Simulation summary

formula; theory; remark; base-10 logarithm of the limiting high-pressure rate constant k∞ in cm³ molecule⁻¹ s⁻¹ at 100 °C; base-10 logarithm of the limiting high-pressure rate constant k∞ in cm³ molecule⁻¹ s⁻¹ at 200 °C; base-10 logarithm of the limiting high-pressure rate constant k∞ in cm³ molecule⁻¹ s⁻¹ at 300 °C; base-10 logarithm of the limiting high-pressure rate constant k∞ in cm³ molecule⁻¹ s⁻¹ at 400 °C
gas-phase protolysis MgCp2 + HI → MgCpI + CpH; transition-state theory with Eckart tunneling on PW6B95-D3(BJ)//ωB97X-D3(BJ); the same calculation in ωB97M-V missed its lab check on rates; -16.8; -15.9; -15.3; -14.9